Calculated properties

compound & case & theory & remark & result \\
\hline
SiMe3(NMe2) adsorbed on bare Si(100), with buckled dimers (p(2×2)) & associative (non-dissociative) adsorption at 0.85 nm⁻² & ωB97M-V//r2SCAN+rVV10 & the same calculation in r2SCAN+rVV10 missed its lab check & E_slab+ads − E_slab − E_ads,free -1.92 eV \\
reaction Ni(Me-amd)2* → Ni(Me-amd)* + Me-amd* on Al/Ni-terminated NiAl(110) precovered with 4.9 CN per nm² & 1.64 nm² cell, Me-amd: N,N'-dimethylacetamidinate & harmonic transition-state theory on r2SCAN+rVV10//rev-vdW-DF2 & the same calculation in rev-vdW-DF2 missed its lab check on clean surfaces' barriers; the saddle has no imaginary mode on a rigid slab; the barrier may be too low, as DFT didn't follow the whole path; may be too fast, as any rise to the separated fragments isn't counted & log10(k_rev/s⁻¹) at 300 °C, per site at unit coverages -5.0 \\